Simulation summary

## OH-terminated α-cristobalite SiO2(101) bearing 4.9 single Si–OH groups per square nanometer, C atom (in a molecule with no bond to the surface; bonded to 3 H and Si; one of 3 alike) of intact adsorbed SiMe3(NMe2), areal coverage of 0.61 per square nanometer
r2SCAN ΔSCF on r2SCAN+rVV10 geometries results
remark: its lab check passed, but had no case like this
C 1s core ionization energy (relative to the vacuum level of the surface with no adsorbate, calibrated using one experimental peak): 289.68 eV